At the DFT (r2SCAN) level, ordered Si0.5Ge0.5O2 (space group I41md, #109) (-2% uniaxial strain along [001]) shows an energy difference ΔE with respect to the unstrained lattice of 6.248 meV/atom and a longitudinal stress in uniaxial tension (+) or compression (−) of -11.87 GPa. At the HSE06+D3(BJ)-ATM level, zinc-blende GeC (space group F-43m) (+2.4% uniaxial strain along [111]) (remark: doubtful: it includes the strain energy of another functional's geometry) shows an energy difference ΔE with respect to the unstrained lattice of 22.61 meV/atom. At the ADP (force field) level, ZrNb3 (space group Cmmm, #65) (+1.2% biaxial strain in the (001) plane) (remark: doubtful: it relaxed to a cell whose proportions differ from the given one's by over 8%) shows an energy difference ΔE with respect to the unstrained lattice of 3.540 meV/atom and a mean biaxial stress (tension positive) of 2.457 GPa. According to rigid-ion Morse (force field), Mg2ZnO3 (space group P-3m1, #164) (+2% uniaxial strain along [0001]) has an energy difference ΔE with respect to the unstrained lattice of 3.222 meV/atom and a longitudinal stress in uniaxial tension (+) or compression (−) of 5.567 GPa. According to rev-vdW-DF2, niobium tetrabromide (space group C2/m, #12) (+1.5% biaxial strain in the (100) plane) has an energy difference ΔE with respect to the unstrained lattice of 1.562 meV/atom and a mean biaxial stress (tension positive) of 0.601 GPa. At the optB88-vdW level, In3PAsSb (space group Cm, #8) (+1.5% biaxial strain in the (001) plane) shows an energy difference ΔE with respect to the unstrained lattice of 3.274 meV/atom and a mean biaxial stress (tension positive) of 1.100 GPa. According to CHGNet 0.3.0 (machine-learned potential), Cs2RuCl6 (space group Fm-3m) (+1.5% uniaxial strain along [001], other dimensions held) has an energy difference ΔE with respect to the unstrained lattice of 0.220 meV/atom and a longitudinal stress in uniaxial tension (+) or compression (−) of 0.111 GPa. At the PET-OMat-S (machine-learned potential) level, HfW2TiO8 (space group Pm, #6) (-1% uniaxial strain along [010]) (remark: doubtful: it relaxed to a cell whose proportions differ from the given one's by over 8%) shows an energy difference ΔE with respect to the unstrained lattice of 1.016 meV/atom and a longitudinal stress in uniaxial tension (+) or compression (−) of -2.690 GPa. At the PET-MAD-S 1.6 (machine-learned potential) level, Zr2CN (space group R-3m, #166) (+1% biaxial strain in the (0001) plane, other dimensions held) shows an energy difference ΔE with respect to the unstrained lattice of 4.030 meV/atom and a mean biaxial stress (tension positive) of 5.026 GPa. According to PET-OMat-S (machine-learned potential), ordered Sn0.5Ge0.5 (space group P63mc, #186) (-0.8% uniaxial strain along [11-20]) has an energy difference ΔE with respect to the unstrained lattice of 0.474 meV/atom and a longitudinal stress in uniaxial tension (+) or compression (−) of -0.591 GPa. At the PET-MAD-S 1.6 (machine-learned potential) level, α-bismuth triborate (space group C2, #5) (+1.5% biaxial strain in the (100) plane) (remark: doubtful: it relaxed to a cell whose proportions differ from the given one's by over 8%) shows an energy difference ΔE with respect to the unstrained lattice of 1.115 meV/atom and a mean biaxial stress (tension positive) of 1.042 GPa. At the PET-OMAD-S (machine-learned potential) level, CuAu-ordered copper indium sulfide (+2% uniaxial strain along [100]) shows an energy difference ΔE with respect to the unstrained lattice of 1.915 meV/atom and a longitudinal stress in uniaxial tension (+) or compression (−) of 1.495 GPa. At the PW91 level, LaLuO3 (space group P3m1) (+1.5% biaxial strain in the (0001) plane, other dimensions held) shows an energy difference ΔE with respect to the unstrained lattice of 6.472 meV/atom and a mean biaxial stress (tension positive) of 4.819 GPa. At the MACE-MPA-0 (machine-learned potential) level, RuNiGeSi (space group Pmn21, #31) (-1% uniaxial strain along [100]) shows an energy difference ΔE with respect to the unstrained lattice of 0.470 meV/atom and a longitudinal stress in uniaxial tension (+) or compression (−) of -1.113 GPa. According to SevenNet-l3i5 (machine-learned potential), In3Ga2P3As2 (space group Imm2, #44) (+1% biaxial strain in the (001) plane, other dimensions held) has an energy difference ΔE with respect to the unstrained lattice of 2.171 meV/atom and a mean biaxial stress (tension positive) of 1.352 GPa. According to rev-vdW-DF2, WHfS4 (space group P-6m2, #187) (-0.8% biaxial strain in the (0001) plane) has an energy difference ΔE with respect to the unstrained lattice of 2.032 meV/atom and a mean biaxial stress (tension positive) of -1.958 GPa. According to r2SCAN+D3(BJ), Bi5SbSe2Te7 (space group P3m1, #156) (+1% biaxial strain in the (0001) plane, other dimensions held) has an energy difference ΔE with respect to the unstrained lattice of 1.896 meV/atom and a mean biaxial stress (tension positive) of 0.902 GPa. According to PET-MAD-S 1.6 (machine-learned potential), hafnium nitride (space group P63/mmc, #194) (-1.5% biaxial strain in the (0001) plane) has an energy difference ΔE with respect to the unstrained lattice of 8.841 meV/atom and a mean biaxial stress (tension positive) of -8.607 GPa. According to GFN1-xTB (tight binding), Si3Ge2Sn (space group Imm2, #44) (+0.5% biaxial strain in the (001) plane) has an energy difference ΔE with respect to the unstrained lattice of 0.392 meV/atom and a mean biaxial stress (tension positive) of 0.516 GPa. At the PET-OMat-S (machine-learned potential) level, Y3Sc3InN7 (space group R3m, #160) (+0.75% biaxial strain in the (0001) plane) shows an energy difference ΔE with respect to the unstrained lattice of 1.714 meV/atom and a mean biaxial stress (tension positive) of 2.779 GPa. At the GFN1-xTB (tight binding) level, Ti4CN3 (space group C2/m, #12) (+2% biaxial strain in the (010) plane, other dimensions held) shows an energy difference ΔE with respect to the unstrained lattice of 13.23 meV/atom and a mean biaxial stress (tension positive) of 10.30 GPa. At the MACE-MPA-0 (machine-learned potential) level, MnZnTe2 (space group Cm, #8) (-0.75% biaxial strain in the (010) plane) shows an energy difference ΔE with respect to the unstrained lattice of 0.754 meV/atom and a mean biaxial stress (tension positive) of -0.512 GPa. At the PET-OMat-S (machine-learned potential) level, ordered Al0.2Sc0.8N (space group R-3m, #166) (+1% biaxial strain in the (0001) plane) shows an energy difference ΔE with respect to the unstrained lattice of 3.185 meV/atom and a mean biaxial stress (tension positive) of 4.617 GPa. At the DFT (LDA) level, half-Heusler lithium zinc phosphide (-0.5% uniaxial strain along [001]) shows an energy difference ΔE with respect to the unstrained lattice of 0.142 meV/atom and a longitudinal stress in uniaxial tension (+) or compression (−) of -0.601 GPa. According to PET-OMAD-S (machine-learned potential), PdNi6AgIn4 (space group Pmm2, #25) (+1.5% biaxial strain in the (001) plane) has an energy difference ΔE with respect to the unstrained lattice of 4.126 meV/atom and a mean biaxial stress (tension positive) of 2.671 GPa. According to MACE-MPA-0 (machine-learned potential), Cu2Sc3GaO8 (space group R-3m, #166) (+3% biaxial strain in the (11-20) plane) has an energy difference ΔE with respect to the unstrained lattice of 15.54 meV/atom and a mean biaxial stress (tension positive) of 6.794 GPa. According to PET-OMAD-S (machine-learned potential), ordered GeSe0.375Te0.625 (space group Cm, #8) (+3% biaxial strain in the (001) plane) has an energy difference ΔE with respect to the unstrained lattice of 7.778 meV/atom and a mean biaxial stress (tension positive) of 1.623 GPa. According to DFT-PBE, zinc silicate-II (+1.2% uniaxial strain along [001]) has an energy difference ΔE with respect to the unstrained lattice of 0.472 meV/atom and a longitudinal stress in uniaxial tension (+) or compression (−) of 1.032 GPa. At the MACE-MPA-0 (machine-learned potential) level, Fe8Co7Ni (space group P4/mmm, #123) (+2% biaxial strain in the (001) plane) shows an energy difference ΔE with respect to the unstrained lattice of 7.873 meV/atom and a mean biaxial stress (tension positive) of 5.478 GPa. According to DFT-PBEsol, Sn3S2Se (space group Immm, #71) (-3% biaxial strain in the (100) plane) has an energy difference ΔE with respect to the unstrained lattice of 16.38 meV/atom and a mean biaxial stress (tension positive) of -3.437 GPa. According to MACE-MPA-0 (machine-learned potential), BaSrIrO4 (space group I4mm, #107) (+3% shear strain between [110] and [001]) has an energy difference ΔE with respect to the unstrained lattice of 1.768 meV/atom and a τ of 1.252 GPa. At the DFT-PBEsol level, Ge3Si3N8 (space group R3) (-1.2% biaxial strain in the (0001) plane) (remark: doubtful) shows an energy difference ΔE with respect to the unstrained lattice of 5.357 meV/atom.